{"formula": "K2PtS2", "sg": "Cmc21", "case": "at 4 GPa", "xc": "AM05", "computed minimum direct energy gap [eV]": 1.735}
{"formula": "Li₄CuNBrCl", "sg": "Imm2", "case": "-1% (010) biaxial strain", "xc": "GW (G₀W₀@r2SCAN)", "computed minimum direct energy gap [eV]": 2.028}
{"formula": "scheelite-type BaWO4", "sg": "I41/a", "case": "+3% biaxial strain in the (001) plane, other dimensions held", "xc": "DD-r2SCANH", "computed minimum direct energy gap [eV]": 8.018}
{"formula": "LuHfSbO₆", "sg": "P312", "xc": "DD-r2SCANH+SOC", "computed minimum direct energy gap [eV]": 6.208}
{"formula": "CaHgBr₂", "sg": "R3̄m", "xc": "DFT-HSE06", "computed minimum direct energy gap [eV]": 4.233, "mh* (harmonic average over directions) [m_e]": 1.294, "C11 [GPa]": 18.93, "C12 [GPa]": 4.00, "C13 [GPa]": 0.30, "C33 [GPa]": 1.71}
{"formula": "Sc₂AlN₃", "sg": "P3̄m1", "case": "+2.4% (0001) biaxial strain, out-of-plane dimension fixed", "xc": "DFT-PBEsol", "computed minimum direct energy gap [eV]": 1.787}
{"formula": "AuSi2P3", "sg": "Imm2", "xc": "r2SCANh+SOC", "computed minimum direct energy gap [eV]": 0.340}
{"formula": "CdAl₄As₄S", "sg": "R3m", "case": "+1% (101̄0) biaxial strain, out-of-plane dimension fixed", "xc": "DFT-PBEsol", "computed minimum direct energy gap [eV]": 1.290}
{"formula": "Mg₂Cd₅S₇", "sg": "R3m", "xc": "vdW-DF-cx", "computed minimum direct energy gap [eV]": 1.386}
{"formula": "HfZr₂GeO₈", "sg": "P4̄2m", "xc": "RS-DDH", "computed minimum direct energy gap [eV]": 6.023}
{"formula": "K₄BaSnSe₂Te₂", "sg": "Pm", "xc": "mBEEF", "computed minimum direct energy gap [eV]": 1.454}
{"formula": "Cu2ZnSiO4", "sg": "C2/m", "xc": "r2SCAN+D3(BJ)", "computed minimum direct energy gap [eV]": 1.900}
{"formula": "double perovskite NaLa₂TaO₆", "case": "-2.4% (010) biaxial strain", "xc": "HSE12s+SOC", "computed minimum direct energy gap [eV]": 6.101, "E_strain [meV per atom]": 9.089, "average in-plane stress (tensile positive) [GPa]": -4.590}
{"formula": "Cs₂SnH₆", "sg": "Fm3̄m", "xc": "r2SCAN+SOC", "computed minimum direct energy gap [eV]": 2.559}
{"formula": "LiAgAl₂Se₄", "sg": "I4̄", "xc": "WC", "computed minimum direct energy gap [eV]": 1.988}
{"formula": "Cd₃HgTe₄", "sg": "P3m1", "measured": "Cd0.75Hg0.25Te (alloy, F-43m): optical gap = 1.03 eV (film, electrodeposited, annealed at 300 C, optical absorption)", "xc": "DFT-HSE06", "computed minimum direct energy gap [eV]": 0.958}